## BaCrMoO₆ (space group Cm)
DFT-PBEsol results
average distance from the Ba site to its 6 nearest neighbors: 2.623 Å

## BaCaV₂O₇ (space group C2)
DFT-HSE06 results
average distance from the Ba site to its 6 nearest neighbors: 2.699 Å